According to RPBE//rev-vdW-DF2, the elementary step CH3CHCHCH2* + * → CH2CHCHCH2* + H* on Ru(10-15) has an activation energy (Ea) relative to the adsorbed reactant state of 0.19 eV.